Relaxed structures from a DFT study of these cases, among others:
- the reaction 1/2 N2(g) → N(surface) on initially bare Ni(100), after adsorbing 1.0 N per nm²
- the reaction N(g) → N(surface) on initially bare Ni(100), after adsorbing 1.0 N per nm²
- the reaction NH3(g) → N(surface) + 3/2 H2(g) on initially bare Ni(100), after adsorbing 1.0 N per nm²
- the removal of one surface atom as Ni(g) on initially bare Ni(100), after adsorbing 1.0 N per nm²
- the removal of one surface atom as Ni(g) on bare Ni(100)
- the reaction 1/2 N2(g) → N(surface) on initially bare Ni(100), after adsorbing 4.2 N per nm²
- the reaction N(g) → N(surface) on initially bare Ni(100), after adsorbing 4.2 N per nm²
- the reaction NH3(g) → N(surface) + 3/2 H2(g) on initially bare Ni(100), after adsorbing 4.2 N per nm²

They can include metastable forms and reference structures, such as a clean host or a free molecule. Learned potentials proposed many of the starting structures, and made any amorphous part.

The surface at one coverage (NNi80, net moment 59.4 μB), relaxed in r2SCAN+rVV10 with the first 32 atoms held:
81
Lattice="9.8011 0 0 0 9.8011 0 0 0 26" pbc="T T F"
Ni 1.225 1.225 2
Ni 3.675 1.225 2
Ni 6.126 1.225 2
Ni 8.576 1.225 2
Ni 1.225 3.675 2
Ni 3.675 3.675 2
Ni 6.126 3.675 2
Ni 8.576 3.675 2
Ni 1.225 6.126 2
Ni 3.675 6.126 2
Ni 6.126 6.126 2
Ni 8.576 6.126 2
Ni 1.225 8.576 2
Ni 3.675 8.576 2
Ni 6.126 8.576 2
Ni 8.576 8.576 2
Ni 0 0 3.733
Ni 2.45 0 3.733
Ni 4.901 0 3.733
Ni 7.351 0 3.733
Ni 0 2.45 3.733
Ni 2.45 2.45 3.733
Ni 4.901 2.45 3.733
Ni 7.351 2.45 3.733
Ni 0 4.901 3.733
Ni 2.45 4.901 3.733
Ni 4.901 4.901 3.733
Ni 7.351 4.901 3.733
Ni 0 7.351 3.733
Ni 2.45 7.351 3.733
Ni 4.901 7.351 3.733
Ni 7.351 7.351 3.733
Ni 1.226 1.228 5.477
Ni 3.676 1.225 5.483
Ni 6.126 1.225 5.483
Ni 8.575 1.228 5.477
Ni 1.225 3.676 5.478
Ni 3.672 3.674 5.477
Ni 6.129 3.674 5.477
Ni 8.576 3.676 5.478
Ni 1.225 6.125 5.478
Ni 3.672 6.127 5.477
Ni 6.129 6.127 5.477
Ni 8.576 6.125 5.478
Ni 1.226 8.573 5.477
Ni 3.676 8.576 5.483
Ni 6.126 8.576 5.483
Ni 8.575 8.573 5.477
Ni 0 0 7.21
Ni 2.434 0 7.221
Ni 4.901 0 7.195
Ni 7.367 0 7.221
Ni 2.453 2.447 7.241
Ni 7.348 2.447 7.241
Ni 0 2.452 7.228
Ni 4.901 2.467 7.221
Ni 0 4.901 7.228
Ni 2.448 4.901 7.228
Ni 4.901 4.901 7.21
Ni 7.353 4.901 7.228
Ni 0 7.349 7.228
Ni 4.901 7.335 7.221
Ni 2.453 7.354 7.241
Ni 7.348 7.354 7.241
Ni 1.217 1.216 8.898
Ni 8.584 1.216 8.898
Ni 1.229 3.671 8.898
Ni 3.684 3.684 8.898
Ni 6.116 3.684 8.898
Ni 8.572 3.671 8.898
Ni 1.229 6.13 8.898
Ni 3.684 6.117 8.898
Ni 6.116 6.117 8.898
Ni 8.572 6.13 8.898
Ni 1.217 8.585 8.898
Ni 8.584 8.585 8.898
Ni 3.651 1.249 8.979
Ni 6.15 1.249 8.979
Ni 3.651 8.552 8.979
Ni 6.15 8.552 8.979
N 4.901 0 9.435

The surface at one coverage (N4Ni80, net moment 55.9 μB), relaxed in r2SCAN+rVV10 with the first 32 atoms held:
84
Lattice="9.8011 0 0 0 9.8011 0 0 0 26" pbc="T T F"
Ni 1.225 1.225 2
Ni 3.675 1.225 2
Ni 6.126 1.225 2
Ni 8.576 1.225 2
Ni 1.225 3.675 2
Ni 3.675 3.675 2
Ni 6.126 3.675 2
Ni 8.576 3.675 2
Ni 1.225 6.126 2
Ni 3.675 6.126 2
Ni 6.126 6.126 2
Ni 8.576 6.126 2
Ni 1.225 8.576 2
Ni 3.675 8.576 2
Ni 6.126 8.576 2
Ni 8.576 8.576 2
Ni 0 0 3.733
Ni 2.45 0 3.733
Ni 4.901 0 3.733
Ni 7.351 0 3.733
Ni 0 2.45 3.733
Ni 2.45 2.45 3.733
Ni 4.901 2.45 3.733
Ni 7.351 2.45 3.733
Ni 0 4.901 3.733
Ni 2.45 4.901 3.733
Ni 4.901 4.901 3.733
Ni 7.351 4.901 3.733
Ni 0 7.351 3.733
Ni 2.45 7.351 3.733
Ni 4.901 7.351 3.733
Ni 7.351 7.351 3.733
Ni 1.227 1.224 5.482
Ni 3.674 1.224 5.482
Ni 6.127 1.224 5.482
Ni 8.575 1.224 5.482
Ni 1.227 3.677 5.482
Ni 3.674 3.677 5.482
Ni 6.127 3.677 5.482
Ni 8.575 3.677 5.482
Ni 1.227 6.124 5.482
Ni 3.674 6.124 5.482
Ni 6.127 6.124 5.482
Ni 8.575 6.124 5.482
Ni 1.227 8.578 5.482
Ni 3.674 8.577 5.482
Ni 6.127 8.577 5.482
Ni 8.575 8.578 5.482
Ni 0 0 7.212
Ni 2.45 0 7.246
Ni 4.901 0 7.212
Ni 7.351 0 7.246
Ni 0 2.45 7.18
Ni 2.45 2.45 7.212
Ni 4.901 2.45 7.179
Ni 7.351 2.45 7.212
Ni 0 4.901 7.212
Ni 2.45 4.901 7.246
Ni 4.901 4.901 7.212
Ni 7.351 4.901 7.246
Ni 0 7.351 7.179
Ni 2.45 7.351 7.212
Ni 4.901 7.351 7.18
Ni 7.351 7.351 7.212
Ni 1.243 1.207 8.974
Ni 3.657 1.207 8.974
Ni 6.144 1.207 8.974
Ni 8.558 1.207 8.974
Ni 1.243 3.693 8.974
Ni 3.657 3.694 8.974
Ni 6.144 3.694 8.974
Ni 8.558 3.693 8.974
Ni 1.244 6.107 8.974
Ni 3.657 6.107 8.974
Ni 6.144 6.107 8.974
Ni 8.558 6.107 8.974
Ni 1.244 8.594 8.974
Ni 3.657 8.594 8.974
Ni 6.144 8.594 8.974
Ni 8.558 8.594 8.974
N 0 2.45 9.459
N 4.901 2.45 9.459
N 0 7.351 9.459
N 4.901 7.351 9.46

The surface at one coverage (N8Ni80, net moment 49.3 μB), relaxed in r2SCAN+rVV10 with the first 32 atoms held:
88
Lattice="9.8011 0 0 0 9.8011 0 0 0 26" pbc="T T F"
Ni 1.225 1.225 2
Ni 3.675 1.225 2
Ni 6.126 1.225 2
Ni 8.576 1.225 2
Ni 1.225 3.675 2
Ni 3.675 3.675 2
Ni 6.126 3.675 2
Ni 8.576 3.675 2
Ni 1.225 6.126 2
Ni 3.675 6.126 2
Ni 6.126 6.126 2
Ni 8.576 6.126 2
Ni 1.225 8.576 2
Ni 3.675 8.576 2
Ni 6.126 8.576 2
Ni 8.576 8.576 2
Ni 0 0 3.733
Ni 2.45 0 3.733
Ni 4.901 0 3.733
Ni 7.351 0 3.733
Ni 0 2.45 3.733
Ni 2.45 2.45 3.733
Ni 4.901 2.45 3.733
Ni 7.351 2.45 3.733
Ni 0 4.901 3.733
Ni 2.45 4.901 3.733
Ni 4.901 4.901 3.733
Ni 7.351 4.901 3.733
Ni 0 7.351 3.733
Ni 2.45 7.351 3.733
Ni 4.901 7.351 3.733
Ni 7.351 7.351 3.733
Ni 1.225 1.225 5.481
Ni 3.675 1.225 5.481
Ni 6.125 1.225 5.481
Ni 8.576 1.225 5.48
Ni 1.225 3.675 5.48
Ni 3.675 3.675 5.48
Ni 6.125 3.675 5.48
Ni 8.576 3.675 5.48
Ni 1.226 6.126 5.481
Ni 3.675 6.126 5.481
Ni 6.126 6.126 5.48
Ni 8.576 6.126 5.48
Ni 1.225 8.576 5.481
Ni 3.675 8.576 5.481
Ni 6.125 8.576 5.48
Ni 8.576 8.576 5.48
Ni 0 0 7.221
Ni 2.45 0 7.176
Ni 4.9 0 7.222
Ni 7.351 0 7.175
Ni 0 2.45 7.175
Ni 2.45 2.45 7.221
Ni 4.9 2.45 7.175
Ni 7.351 2.45 7.221
Ni 0 4.9 7.221
Ni 2.45 4.9 7.175
Ni 4.9 4.901 7.221
Ni 7.351 4.901 7.174
Ni 0 7.351 7.175
Ni 2.45 7.351 7.222
Ni 4.901 7.351 7.175
Ni 7.351 7.351 7.221
Ni 1.225 1.225 9.033
Ni 3.675 1.226 9.034
Ni 6.126 1.225 9.032
Ni 8.576 1.225 9.032
Ni 1.225 3.676 9.034
Ni 3.675 3.676 9.034
Ni 6.126 3.676 9.031
Ni 8.576 3.676 9.032
Ni 1.225 6.125 9.032
Ni 3.676 6.126 9.032
Ni 6.127 6.126 9.033
Ni 8.576 6.126 9.031
Ni 1.225 8.576 9.033
Ni 3.675 8.576 9.033
Ni 6.126 8.575 9.032
Ni 8.576 8.576 9.031
N 0 0 9.547
N 4.901 0 9.546
N 2.45 2.451 9.547
N 7.351 2.451 9.547
N -0.001 4.901 9.549
N 4.901 4.901 9.547
N 2.45 7.351 9.546
N 7.352 7.351 9.549

The surface at one coverage (N8Ni80, net moment 49.3 μB), relaxed in r2SCAN+rVV10 with the first 32 atoms held:
88
Lattice="9.8011 0 0 0 9.8011 0 0 0 26" pbc="T T F"
Ni 1.225 1.225 2
Ni 3.675 1.225 2
Ni 6.126 1.225 2
Ni 8.576 1.225 2
Ni 1.225 3.675 2
Ni 3.675 3.675 2
Ni 6.126 3.675 2
Ni 8.576 3.675 2
Ni 1.225 6.126 2
Ni 3.675 6.126 2
Ni 6.126 6.126 2
Ni 8.576 6.126 2
Ni 1.225 8.576 2
Ni 3.675 8.576 2
Ni 6.126 8.576 2
Ni 8.576 8.576 2
Ni 0 0 3.733
Ni 2.45 0 3.733
Ni 4.901 0 3.733
Ni 7.351 0 3.733
Ni 0 2.45 3.733
Ni 2.45 2.45 3.733
Ni 4.901 2.45 3.733
Ni 7.351 2.45 3.733
Ni 0 4.901 3.733
Ni 2.45 4.901 3.733
Ni 4.901 4.901 3.733
Ni 7.351 4.901 3.733
Ni 0 7.351 3.733
Ni 2.45 7.351 3.733
Ni 4.901 7.351 3.733
Ni 7.351 7.351 3.733
Ni 1.225 1.225 5.481
Ni 3.675 1.225 5.481
Ni 6.126 1.225 5.48
Ni 8.576 1.225 5.48
Ni 1.225 3.676 5.481
Ni 3.675 3.676 5.481
Ni 6.126 3.676 5.48
Ni 8.576 3.676 5.48
Ni 1.225 6.125 5.481
Ni 3.675 6.125 5.481
Ni 6.126 6.126 5.48
Ni 8.576 6.126 5.48
Ni 1.225 8.576 5.481
Ni 3.675 8.576 5.481
Ni 6.126 8.576 5.48
Ni 8.576 8.576 5.48
Ni 0 0 7.175
Ni 2.45 0 7.224
Ni 4.901 0 7.175
Ni 7.351 0 7.222
Ni 0 2.45 7.219
Ni 2.45 2.45 7.175
Ni 4.901 2.45 7.22
Ni 7.351 2.45 7.175
Ni 0 4.901 7.175
Ni 2.45 4.901 7.224
Ni 4.901 4.901 7.175
Ni 7.351 4.901 7.222
Ni 0 7.351 7.219
Ni 2.45 7.351 7.175
Ni 4.901 7.351 7.22
Ni 7.351 7.351 7.175
Ni 1.222 1.225 9.032
Ni 3.675 1.228 9.032
Ni 6.123 1.224 9.033
Ni 8.575 1.228 9.033
Ni 1.226 3.672 9.032
Ni 3.679 3.676 9.032
Ni 6.127 3.672 9.033
Ni 8.579 3.677 9.033
Ni 1.221 6.125 9.032
Ni 3.675 6.129 9.032
Ni 6.123 6.124 9.033
Ni 8.575 6.129 9.033
Ni 1.226 8.572 9.032
Ni 3.679 8.577 9.032
Ni 6.127 8.573 9.033
Ni 8.579 8.577 9.033
N 2.45 0 9.538
N 7.351 0 9.542
N 2.45 4.901 9.538
N 7.351 4.901 9.542
N 0 2.45 9.554
N 4.901 2.45 9.553
N 0 7.351 9.555
N 4.901 7.351 9.553

The surface at one coverage (N8Ni80, net moment 49.3 μB), relaxed in r2SCAN+rVV10 with the first 32 atoms held:
88
Lattice="9.8011 0 0 0 9.8011 0 0 0 26" pbc="T T F"
Ni 1.225 1.225 2
Ni 3.675 1.225 2
Ni 6.126 1.225 2
Ni 8.576 1.225 2
Ni 1.225 3.675 2
Ni 3.675 3.675 2
Ni 6.126 3.675 2
Ni 8.576 3.675 2
Ni 1.225 6.126 2
Ni 3.675 6.126 2
Ni 6.126 6.126 2
Ni 8.576 6.126 2
Ni 1.225 8.576 2
Ni 3.675 8.576 2
Ni 6.126 8.576 2
Ni 8.576 8.576 2
Ni 0 0 3.733
Ni 2.45 0 3.733
Ni 4.901 0 3.733
Ni 7.351 0 3.733
Ni 0 2.45 3.733
Ni 2.45 2.45 3.733
Ni 4.901 2.45 3.733
Ni 7.351 2.45 3.733
Ni 0 4.901 3.733
Ni 2.45 4.901 3.733
Ni 4.901 4.901 3.733
Ni 7.351 4.901 3.733
Ni 0 7.351 3.733
Ni 2.45 7.351 3.733
Ni 4.901 7.351 3.733
Ni 7.351 7.351 3.733
Ni 1.225 1.225 5.481
Ni 3.675 1.225 5.481
Ni 6.125 1.225 5.48
Ni 8.576 1.225 5.48
Ni 1.225 3.675 5.481
Ni 3.675 3.675 5.48
Ni 6.125 3.675 5.48
Ni 8.576 3.675 5.48
Ni 1.225 6.126 5.48
Ni 3.675 6.126 5.48
Ni 6.125 6.126 5.48
Ni 8.576 6.126 5.48
Ni 1.225 8.576 5.481
Ni 3.675 8.576 5.481
Ni 6.125 8.576 5.48
Ni 8.577 8.576 5.48
Ni 0 0 7.176
Ni 2.45 0 7.222
Ni 4.901 0 7.176
Ni 7.351 0 7.22
Ni 0 2.45 7.223
Ni 2.45 2.45 7.177
Ni 4.901 2.45 7.223
Ni 7.351 2.45 7.174
Ni 0 4.901 7.174
Ni 2.45 4.901 7.22
Ni 4.901 4.901 7.174
Ni 7.351 4.901 7.217
Ni 0 7.351 7.223
Ni 2.45 7.351 7.176
Ni 4.901 7.351 7.222
Ni 7.351 7.351 7.174
Ni 1.226 1.228 9.037
Ni 3.679 1.225 9.036
Ni 6.129 1.226 9.033
Ni 8.576 1.223 9.033
Ni 1.224 3.679 9.033
Ni 3.674 3.675 9.033
Ni 6.126 3.679 9.031
Ni 8.572 3.676 9.031
Ni 1.227 6.126 9.033
Ni 3.677 6.123 9.033
Ni 6.129 6.125 9.031
Ni 8.575 6.122 9.031
Ni 1.222 8.576 9.036
Ni 3.675 8.573 9.036
Ni 6.125 8.578 9.033
Ni 8.573 8.575 9.033
N 2.45 0 9.54
N 4.903 2.452 9.543
N 9.799 2.453 9.542
N 4.903 7.349 9.545
N 9.799 7.349 9.543
N 7.351 0 9.554
N 2.45 4.901 9.553
N 7.351 4.901 9.56

The surface at one coverage (N8Ni80, net moment 49.1 μB), relaxed in r2SCAN+rVV10 with the first 32 atoms held:
88
Lattice="9.8011 0 0 0 9.8011 0 0 0 26" pbc="T T F"
Ni 1.225 1.225 2
Ni 3.675 1.225 2
Ni 6.126 1.225 2
Ni 8.576 1.225 2
Ni 1.225 3.675 2
Ni 3.675 3.675 2
Ni 6.126 3.675 2
Ni 8.576 3.675 2
Ni 1.225 6.126 2
Ni 3.675 6.126 2
Ni 6.126 6.126 2
Ni 8.576 6.126 2
Ni 1.225 8.576 2
Ni 3.675 8.576 2
Ni 6.126 8.576 2
Ni 8.576 8.576 2
Ni 0 0 3.733
Ni 2.45 0 3.733
Ni 4.901 0 3.733
Ni 7.351 0 3.733
Ni 0 2.45 3.733
Ni 2.45 2.45 3.733
Ni 4.901 2.45 3.733
Ni 7.351 2.45 3.733
Ni 0 4.901 3.733
Ni 2.45 4.901 3.733
Ni 4.901 4.901 3.733
Ni 7.351 4.901 3.733
Ni 0 7.351 3.733
Ni 2.45 7.351 3.733
Ni 4.901 7.351 3.733
Ni 7.351 7.351 3.733
Ni 1.23 1.228 5.476
Ni 3.679 1.226 5.488
Ni 6.127 1.221 5.488
Ni 8.573 1.23 5.476
Ni 1.227 3.673 5.476
Ni 3.671 3.673 5.475
Ni 6.129 3.671 5.476
Ni 8.573 3.673 5.476
Ni 1.228 6.128 5.476
Ni 3.672 6.13 5.476
Ni 6.13 6.128 5.475
Ni 8.574 6.128 5.476
Ni 1.228 8.572 5.476
Ni 3.674 8.58 5.488
Ni 6.122 8.575 5.488
Ni 8.571 8.573 5.476
Ni 2.437 0.003 7.147
Ni 0.001 2.45 7.147
Ni 4.903 2.463 7.146
Ni 2.451 4.902 7.146
Ni 7.35 4.899 7.146
Ni 4.898 7.338 7.146
Ni -0.001 7.352 7.147
Ni 7.364 9.798 7.147
Ni 0 0 7.218
Ni 0 4.901 7.216
Ni 4.901 4.901 7.217
Ni 4.901 0 7.299
Ni 2.448 2.457 7.309
Ni 7.358 2.453 7.309
Ni 2.443 7.348 7.309
Ni 7.354 7.344 7.309
Ni 3.436 1.001 9.135
Ni 8.397 0.991 9.104
Ni 0.984 1.402 9.103
Ni 5.899 1.465 9.132
Ni 3.91 3.498 9.101
Ni 8.815 3.501 9.098
Ni 1.399 3.915 9.096
Ni 6.301 3.917 9.101
Ni 3.5 5.884 9.1
Ni 8.402 5.886 9.096
Ni 0.986 6.3 9.098
Ni 5.891 6.303 9.101
Ni 3.902 8.335 9.133
Ni 8.817 8.399 9.103
Ni 1.404 8.81 9.104
Ni 6.365 8.8 9.135
N 4.9 0 9.321
N 2.434 2.469 9.295
N 7.368 2.467 9.294
N 2.433 7.334 9.295
N 7.367 7.332 9.294
N 0 0 9.688
N 0 4.901 9.685
N 4.9 4.901 9.691

The surface at one coverage (N12Ni80, net moment 33.8 μB), relaxed in r2SCAN+rVV10 with the first 32 atoms held:
92
Lattice="9.8011 0 0 0 9.8011 0 0 0 26" pbc="T T F"
Ni 1.225 1.225 2
Ni 3.675 1.225 2
Ni 6.126 1.225 2
Ni 8.576 1.225 2
Ni 1.225 3.675 2
Ni 3.675 3.675 2
Ni 6.126 3.675 2
Ni 8.576 3.675 2
Ni 1.225 6.126 2
Ni 3.675 6.126 2
Ni 6.126 6.126 2
Ni 8.576 6.126 2
Ni 1.225 8.576 2
Ni 3.675 8.576 2
Ni 6.126 8.576 2
Ni 8.576 8.576 2
Ni 0 0 3.733
Ni 2.45 0 3.733
Ni 4.901 0 3.733
Ni 7.351 0 3.733
Ni 0 2.45 3.733
Ni 2.45 2.45 3.733
Ni 4.901 2.45 3.733
Ni 7.351 2.45 3.733
Ni 0 4.901 3.733
Ni 2.45 4.901 3.733
Ni 4.901 4.901 3.733
Ni 7.351 4.901 3.733
Ni 0 7.351 3.733
Ni 2.45 7.351 3.733
Ni 4.901 7.351 3.733
Ni 7.351 7.351 3.733
N 0 0 5.579
N 4.901 0 5.579
Ni 1.275 1.275 5.599
Ni 3.619 1.281 5.586
Ni 6.176 1.275 5.6
Ni 8.52 1.281 5.586
Ni 1.281 3.619 5.586
Ni 3.625 3.625 5.599
Ni 6.182 3.619 5.586
Ni 8.526 3.625 5.6
N 0 4.901 5.579
N 4.901 4.901 5.579
Ni 1.275 6.176 5.6
Ni 3.619 6.182 5.586
Ni 6.176 6.176 5.599
Ni 8.52 6.182 5.586
Ni 1.281 8.52 5.586
Ni 3.625 8.526 5.6
Ni 6.182 8.52 5.586
Ni 8.526 8.526 5.6
Ni 2.45 2.45 7.331
Ni 7.351 2.45 7.332
Ni 2.45 7.351 7.332
Ni 7.351 7.351 7.331
Ni 0 0 7.39
Ni 4.901 0 7.39
Ni 0 4.901 7.39
Ni 4.901 4.901 7.39
Ni 2.45 0 7.574
Ni 7.351 0 7.575
Ni 0 2.45 7.574
Ni 4.901 2.45 7.575
Ni 2.45 4.901 7.574
Ni 7.351 4.901 7.575
Ni 0 7.351 7.575
Ni 4.901 7.351 7.575
Ni 0.923 0.923 9.433
Ni 5.824 0.924 9.432
Ni 3.375 1.526 9.392
Ni 8.275 1.526 9.393
Ni 1.526 3.375 9.392
Ni 6.426 3.375 9.392
Ni 3.977 3.977 9.433
Ni 8.878 3.977 9.433
Ni 0.923 5.824 9.433
Ni 5.824 5.824 9.433
Ni 3.374 6.427 9.393
Ni 8.275 6.427 9.392
Ni 1.526 8.275 9.393
Ni 6.427 8.275 9.392
Ni 3.977 8.878 9.432
Ni 8.878 8.878 9.433
N 2.45 0 9.503
N 7.351 0 9.503
N 0 2.45 9.503
N 4.9 2.451 9.503
N 2.45 4.901 9.503
N 7.351 4.901 9.503
N 0 7.351 9.502
N 4.901 7.351 9.503

The surface at one coverage (N12Ni80, net moment 33.8 μB), relaxed in r2SCAN+rVV10 with the first 32 atoms held:
92
Lattice="9.8011 0 0 0 9.8011 0 0 0 26" pbc="T T F"
Ni 1.225 1.225 2
Ni 3.675 1.225 2
Ni 6.126 1.225 2
Ni 8.576 1.225 2
Ni 1.225 3.675 2
Ni 3.675 3.675 2
Ni 6.126 3.675 2
Ni 8.576 3.675 2
Ni 1.225 6.126 2
Ni 3.675 6.126 2
Ni 6.126 6.126 2
Ni 8.576 6.126 2
Ni 1.225 8.576 2
Ni 3.675 8.576 2
Ni 6.126 8.576 2
Ni 8.576 8.576 2
Ni 0 0 3.733
Ni 2.45 0 3.733
Ni 4.901 0 3.733
Ni 7.351 0 3.733
Ni 0 2.45 3.733
Ni 2.45 2.45 3.733
Ni 4.901 2.45 3.733
Ni 7.351 2.45 3.733
Ni 0 4.901 3.733
Ni 2.45 4.901 3.733
Ni 4.901 4.901 3.733
Ni 7.351 4.901 3.733
Ni 0 7.351 3.733
Ni 2.45 7.351 3.733
Ni 4.901 7.351 3.733
Ni 7.351 7.351 3.733
Ni 3.677 1.214 5.535
Ni 6.086 1.23 5.519
Ni 3.665 8.614 5.523
Ni 6.108 8.593 5.464
Ni 1.283 1.262 5.586
Ni 8.486 1.26 5.57
Ni 1.292 3.613 5.575
Ni 3.641 3.622 5.565
Ni 6.187 3.607 5.556
Ni 8.536 3.612 5.597
N 0.009 4.894 5.585
N 4.915 4.92 5.581
Ni 1.287 6.172 5.592
Ni 3.64 6.213 5.573
Ni 6.197 6.181 5.577
Ni 8.536 6.166 5.607
Ni 1.296 8.525 5.565
Ni 8.52 8.506 5.58
N 9.786 9.79 5.587
N 6.121 8.551 7.229
Ni 4.852 0.032 7.321
Ni 2.485 2.446 7.289
Ni 7.314 2.425 7.303
Ni 2.456 7.379 7.303
Ni 4.911 2.401 7.376
Ni 0.039 4.88 7.397
Ni 4.951 4.868 7.388
Ni 7.38 7.307 7.419
Ni 9.792 9.768 7.39
Ni 2.478 0.005 7.501
Ni 9.786 2.425 7.53
Ni 2.498 4.921 7.537
Ni 7.352 0.044 7.595
Ni 7.382 4.855 7.556
Ni 0.027 7.328 7.564
Ni 4.835 7.315 7.584
Ni 3.479 1.515 9.296
Ni 1.512 3.391 9.335
Ni 6.331 3.361 9.308
Ni 3.963 3.864 9.327
N 2.488 0.013 9.409
Ni 0.961 0.93 9.373
Ni 5.83 0.988 9.417
Ni 8.289 1.495 9.386
N 0.003 2.437 9.442
Ni 8.885 3.968 9.442
N 2.484 4.887 9.444
N 7.342 4.857 9.436
Ni 5.861 5.854 9.444
Ni 3.391 6.422 9.39
N 0.011 7.338 9.44
Ni 1.532 8.288 9.377
Ni 0.94 5.809 9.466
Ni 8.294 6.391 9.521
Ni 3.989 8.862 9.492
Ni 8.848 8.851 9.457
N 7.324 0.007 9.623
N 4.906 7.35 9.651
Ni 6.466 8.239 9.686
N 4.897 2.447 9.948

The surface at one coverage (N16Ni80, net moment 31.1 μB), relaxed in r2SCAN+rVV10 with the first 32 atoms held:
96
Lattice="9.8011 0 0 0 9.8011 0 0 0 26" pbc="T T F"
Ni 1.225 1.225 2
Ni 3.675 1.225 2
Ni 6.126 1.225 2
Ni 8.576 1.225 2
Ni 1.225 3.675 2
Ni 3.675 3.675 2
Ni 6.126 3.675 2
Ni 8.576 3.675 2
Ni 1.225 6.126 2
Ni 3.675 6.126 2
Ni 6.126 6.126 2
Ni 8.576 6.126 2
Ni 1.225 8.576 2
Ni 3.675 8.576 2
Ni 6.126 8.576 2
Ni 8.576 8.576 2
Ni 0 0 3.733
Ni 2.45 0 3.733
Ni 4.901 0 3.733
Ni 7.351 0 3.733
Ni 0 2.45 3.733
Ni 2.45 2.45 3.733
Ni 4.901 2.45 3.733
Ni 7.351 2.45 3.733
Ni 0 4.901 3.733
Ni 2.45 4.901 3.733
Ni 4.901 4.901 3.733
Ni 7.351 4.901 3.733
Ni 0 7.351 3.733
Ni 2.45 7.351 3.733
Ni 4.901 7.351 3.733
Ni 7.351 7.351 3.733
Ni 1.225 1.225 5.436
Ni 6.126 1.224 5.436
Ni 3.675 3.676 5.436
Ni 8.575 3.676 5.436
Ni 1.225 6.125 5.436
Ni 6.126 6.125 5.436
Ni 3.675 8.577 5.436
Ni 8.576 8.577 5.436
Ni 3.675 1.226 5.533
Ni 8.576 1.226 5.533
Ni 1.225 3.675 5.533
Ni 6.125 3.675 5.533
Ni 3.675 6.127 5.533
Ni 8.576 6.127 5.533
Ni 1.225 8.575 5.533
Ni 6.125 8.575 5.533
N 3.666 1.229 7.315
N 8.567 1.229 7.315
N 1.216 3.677 7.315
N 6.116 3.678 7.315
N 3.666 6.13 7.315
N 8.567 6.13 7.315
N 1.216 8.578 7.315
N 6.116 8.578 7.315
Ni 0.311 0.323 7.649
Ni 5.212 0.324 7.649
Ni 2.762 4.583 7.647
Ni 7.662 4.583 7.648
Ni 0.312 5.224 7.649
Ni 5.212 5.225 7.65
Ni 2.762 9.484 7.647
Ni 7.662 9.484 7.647
Ni 2.119 2.131 7.653
Ni 7.02 2.132 7.653
Ni 4.57 2.775 7.653
Ni 9.471 2.775 7.653
Ni 2.12 7.032 7.654
Ni 7.02 7.033 7.653
Ni 4.57 7.676 7.653
Ni 9.47 7.675 7.653
Ni 2.161 0.29 9.954
Ni 7.062 0.29 9.954
Ni 0.283 2.168 9.955
Ni 5.183 2.168 9.955
Ni 2.733 2.74 9.956
Ni 7.634 2.74 9.956
Ni 4.612 4.619 9.957
Ni 9.512 4.619 9.956
Ni 2.161 5.19 9.954
Ni 7.062 5.19 9.954
Ni 0.283 7.069 9.956
Ni 5.183 7.069 9.956
Ni 2.733 7.641 9.956
Ni 7.634 7.641 9.956
Ni 4.612 9.519 9.956
Ni 9.512 9.519 9.956
N 3.672 1.229 10.31
N 8.573 1.229 10.31
N 1.222 3.679 10.31
N 6.123 3.679 10.31
N 3.672 6.129 10.31
N 8.573 6.13 10.31
N 1.222 8.58 10.31
N 6.123 8.58 10.31
